- NiZnCu2O5 [#8]: r2SCAN+U (remark: the magnetic order is undecided) site magnetic moment (max.) 1.65 μ_B, μ0M 0.07 T, magnitude of the spin polarisation P at the Fermi energy 8 %, energy gain of the FM state over the most stable alternative spin configuration -63 meV per magnetic atom